| crystal | space group | system | lab value | functional | remark | result |
|---|---|---|---|---|---|---|
| YCa2Si5 | Amm2 | - | - | r2SCAN+rVV10, for the best-conducting or the mean polarisation | above a zero of ε1 at 0.82 eV that is too damped to count | lowest plasmon energy for the electric field along the most conductive direction or averaged over directions 15.35 eV |
| RuSiSe | P2_1/c | - | - | r2SCAN+rVV10 | - | density 7.06 g/cm³; E_compound − E_competing phases 162 meV atom⁻¹; cohesive energy per atom 5.17 eV/atom |
| AlGa2Pt2 | P3m1 | - | - | r²SCAN | - | heat of formation -0.8 eV/atom |
| Ga2MgAs2 | R-3m | - | - | r²SCAN | - | magnetization M 0.0 μ_B/atom |
| Cs3TaTe2S2 | Pnma | temperature: 300 | - | Boltzmann equation in r2SCAN+rVV10 | - | orientation-averaged phonon thermal conductivity at room temperature from r²SCAN Boltzmann transport calculations 0.22 W/m·K; smallest principal value of the lattice thermal conductivity tensor at room temperature from the Boltzmann transport equation with r²SCAN 0.19 W/m·K; ratio of largest to smallest principal lattice thermal conductivity at room temperature from the phonon Boltzmann equation at the r²SCAN level 1.35; r2SCAN+vdW average phonon linewidth-to-frequency ratio at room temperature 7.4 %; relative coherence contribution to the lattice thermal conductivity at room temperature (dispersion-corrected r2SCAN) 48 % |
| marcasite-type ruthenium diarsenide | - | - | - | strained cells' stresses (r2SCAN) | - | P-wave modulus (AMSET input) 322 GPa |
| Ga3AlN4 | P63mc | temperature: 500 | - | r²SCAN | - | LTC in the direction of easiest heat flow at 500 K from the phonon Boltzmann equation at the r2SCAN level 71.23 W/m·K; directionally averaged lattice thermal conductivity κ_l at 500 K for a monoisotopic composition (Peierls–Boltzmann equation, r2SCAN) 70.81 W/m·K; relative weight of four-phonon processes in the scattering of heat-conducting phonons at 500 K (r2SCAN Boltzmann transport) 5.3 %; Λ_50 at 500 K (phonon BTE, r2SCAN) 274.2 nm; κ_L along a at 500 K (BTE, r2SCAN) 66.70 W/m·K; BTE-calculated b-direction phonon thermal conductivity κ_ph at 500 K in r2SCAN 66.70 W/m·K |
| ZnMg3S4 | P-43m | temperature: 300 | - | r²SCAN | - | LTC in the direction of easiest heat flow at room temperature from the phonon Boltzmann equation at the r2SCAN level 17.63 W/m·K; directionally averaged lattice thermal conductivity κ_l at room temperature for a monoisotopic composition (Peierls–Boltzmann equation, r2SCAN) 18.55 W/m·K; relative weight of four-phonon processes in the scattering of heat-conducting phonons at room temperature (r2SCAN Boltzmann transport) 8.9 %; Λ_50 at room temperature (phonon BTE, r2SCAN) 69.1 nm; κ_L along a at room temperature (BTE, r2SCAN) 17.63 W/m·K; BTE-calculated b-direction phonon thermal conductivity κ_ph at room temperature in r2SCAN 17.63 W/m·K |
| RhSi4O8N2Br | P2_1/m | - | - | r2SCAN+rVV10 | - | bulk modulus B 30 GPa |
| Lu3BiMo2O12 | P2/c | - | - | r2SCAN+U | - | density 8.39 g/cm³; E_compound − E_competing phases 18 meV atom⁻¹ |
| Pd3NaGe2 | P6/mmm | - | - | r²SCAN | - | density 7.57 g/cm³; E_compound − E_competing phases 53 meV atom⁻¹; cohesive energy per atom 3.97 eV/atom; total DOS at the Fermi energy 0.54 per eV per atom |
| Pd3Cu2O8 | Pmn2_1 | - | - | r2SCAN+U | - | mean atomic volume 11 Å³ per atom |
| AlB2-type tungsten diboride | P6/mmm | spin-restricted | WB2 (hexagonal): density = 12.75 g/cm³ | r²SCAN | - | density 13.00 g/cm³; cohesive energy per atom 6.83 eV/atom; total DOS at the Fermi energy 0.429 per eV per atom |
| NiAgCs2O4 | Amm2 | temperature: 300, mass of: Ag, mass: 197.0 | - | Boltzmann equation in the hybrid HSE06, with Ag's mass set to 197 | - | mean relative phonon linewidth at room temperature (BTE, HSE06, one element's mass changed) 4.86 %; κ_C/(κ_P + κ_C) at room temperature (phonon BTE, HSE06, mass substitution on one element) 7.52 %; four-phonon scattering fraction for heat-carrying phonons at room temperature (BTE, HSE06, one element's mass changed) 23.3 %; phonon mean free path at 50% cumulative lattice thermal conductivity at room temperature (BTE, HSE06, one element's mass changed) 6.8 nm |
| MoTiHfO7 | Cmcm | - | - | HSE06 | - | computed min. direct gap 1.64 eV |
| TiMnH4 | P4/mmm | - | - | r²SCAN | - | bulk modulus B 90 GPa |
| Eu2BN2Br | R-3m | - | - | PBEsol with Hubbard-I f levels | - | computed energy gap within Hubbard-I (either gapless or with a 4f level as a gap edge) 2.0 eV |
| Ga7N6 | R3m | - | - | r2SCAN, for the best-conducting or the mean polarisation | - | lowest plasmon energy for the electric field along the most conductive direction or averaged over directions 1.63 eV |
| BaFe2As2 | I4/mmm | j: 0.5, double counting: fixed, bands: r2scan, kelvin: 600 | - | r2SCAN+DMFT at 600 K with J = 0.5 eV and a fixed double counting | with mostly assumed scattering | paramagnetic-state electron thermal conductivity at 600 K from dynamical mean-field theory 8.8 W/m·K |
| Sb2O3Cl3 | R32 | - | - | r2SCAN+rVV10, from the Fermi surface | - | ⟨ω_p⟩ 1.78 eV |
| Al3Pt2O6H | P-3m1 | - | - | r2SCAN+D4 | - | mean atomic volume 9 Å³ per atom |
| WZ aluminum arsenide | - | - | AlAs (F-43m): smallest direct gap = 3.02 eV (300 K) | r²SCAN | - | computed min. direct gap 2.29 eV |
| Ba10Ru6O31 | P31m | - | - | r²SCAN | - | bulk modulus B 55 GPa |
| CdGaAsTe | R3m | - | - | HSE06 | - | magnetization M 0.0 μ_B/atom |